[DFT (PBE)] Co3Pt2Ni3 in P-4m2, tetragonal: magnetization M = 0.99 μB per atom
[DFT (PBE)] HfZr2TiO8 in Amm2, orthorhombic, 12 GPa: unit cell dimension a = 3.511 angstrom, unit-cell edge length b = 7.011 angstrom, cell parameter along the c axis = 10.20 angstrom, ρ = 7.101 g/cm^3, average nearest-neighbor distance ⟨dNN⟩ = 2.007 angstrom, shortest Zr nearest-neighbour distance = 2.018 angstrom
[MACE-MPA-0 (machine-learned potential)] LaYSc2O6 in P4/mmm, tetragonal: ΔHf = -3.35 eV atom⁻¹
[DFT (PBEsol)] CuZr in Cm, monoclinic: density of states within about 0.2 eV of the Fermi energy = 1.040 states/eV per atom
[rev-vdW-DF2] Pb6SiC3 in R3m, rhombohedral: ρ = 9.639 g/cm^3, average nearest-neighbor distance ⟨dNN⟩ = 2.351 angstrom, unit cell dimension a = 3.435 angstrom, cell parameter along the c axis = 66.13 angstrom, average first-shell bond length around the Pb site = 2.456 angstrom
[DFT (PBE)] GeSi3C in Cm, monoclinic, biaxially strained by +3% in the (001) plane, cell otherwise fixed: density of states within about 0.2 eV of the Fermi energy = 0.038 states/eV per atom
[DFT (PBE)] La3Sc3Hg2C2 in P-4m2, tetragonal (remark: doubtful: it includes the strain energy of another functional's geometry): ΔHf = -0.32 eV atom⁻¹
[PBE+D3(BJ)] ZrSn4S10 in P-3m1, trigonal: lowest zone-centre optic mode frequency (negative when imaginary) = 12.74 cm^-1